ordered Mg0.5Hg0.5O (#166), bands: hse06, direction: slowest, kelvin: 600, field: 100, length: 50 by ensemble Monte Carlo (on r2SCAN's valleys corrected by HSE06) (remark: with imaginary phonons left out) => maximum drift velocity of electrons at 600 K, in the slowest direction 0.79 10⁷ cm/s, field at which electrons reach 90% of their maximum velocity at 600 K, in the slowest direction 590 kV/cm, drift velocity of electrons at 100 kV/cm and 600 K, in the slowest direction 0.17 10⁷ cm/s, mean energy of electrons at 100 kV/cm and 600 K, in the slowest direction 0.084 eV, mean velocity of electrons over their first 50 nm at 100 kV/cm and 600 K, in the slowest direction 0.17 10⁷ cm/s, electron mobility along the field by Monte Carlo at 600 K, in the slowest direction 19 cm²/(V s)